Computed values

- ordered Cd0.6Hg0.4Se0.4Te0.6 (Cm): PBEsol polycrystalline shear modulus in the Voigt-Reuss-Hill approximation 14.14 GPa, E_VRH 38.38 GPa, Poisson's ratio (Hill) 0.357, longitudinal wave velocity of the polycrystalline aggregate 3.091 km/s, polycrystalline transverse sound velocity 1.456 km/s, elastic Debye temperature θD 153.9 K
- MgIn2S2Te2 (C2): PET-OMat-S (machine-learned potential) polycrystalline shear modulus in the Voigt-Reuss-Hill approximation 14.38 GPa, E_VRH 34.78 GPa, ω_max(Γ) of the simulation cell 303.6 cm⁻¹, Poisson's ratio (Hill) 0.209, longitudinal wave velocity of the polycrystalline aggregate 3.013 km/s, polycrystalline transverse sound velocity 1.827 km/s
- PbCdI4 (C2/m): PET-OMat-S+D3(BJ) (machine-learned potential) polycrystalline shear modulus in the Voigt-Reuss-Hill approximation 7.40 GPa, E_VRH 18.99 GPa, Poisson's ratio (Hill) 0.283
- Sc2BiSbSe6 (Cm): rVV10 polycrystalline shear modulus in the Voigt-Reuss-Hill approximation 21.40 GPa, E_VRH 54.13 GPa, ω_max(Γ) of the simulation cell 250.0 cm⁻¹, energy relative to the composition-weighted average of ScBiSe3 and ScSbSe3 in their R3m forms -1.058 meV/atom, Poisson's ratio (Hill) 0.265
- Zr2PdAl3 (P6_3/mmc): EAM (force field) (remark: doubtful: it relaxed to a cell whose proportions differ from the given one's by over 8%) polycrystalline shear modulus in the Voigt-Reuss-Hill approximation 31.07 GPa, E_VRH 85.96 GPa, elastic stiffness constant C11 170.6 GPa, elastic stiffness constant C12 104.4 GPa, elastic stiffness constant C13 98.77 GPa, elastic stiffness constant C33 161.0 GPa
- La2NiPtO6 (P21/c): MACE-MPA-0 (machine-learned potential) polycrystalline shear modulus in the Voigt-Reuss-Hill approximation 50.82 GPa, E_VRH 136.2 GPa, Poisson's ratio (Hill) 0.340, longitudinal wave velocity of the polycrystalline aggregate 5.082 km/s, polycrystalline transverse sound velocity 2.503 km/s, elastic Debye temperature θD 357.3 K
- Ta3TiC3Si (Cm): PET-OMat-S (machine-learned potential) polycrystalline shear modulus in the Voigt-Reuss-Hill approximation 104.7 GPa, E_VRH 260.9 GPa, Poisson's ratio (Hill) 0.246, longitudinal wave velocity of the polycrystalline aggregate 5.542 km/s, polycrystalline transverse sound velocity 3.217 km/s, elastic Debye temperature θD 447.1 K
- In6P2As3Sb (Pmm2): r²SCAN polycrystalline shear modulus in the Voigt-Reuss-Hill approximation 29.15 GPa, E_VRH 74.70 GPa, Poisson's ratio (Hill) 0.281, empirical-model Hv 4.402 GPa, longitudinal wave velocity of the polycrystalline aggregate 4.246 km/s, polycrystalline transverse sound velocity 2.343 km/s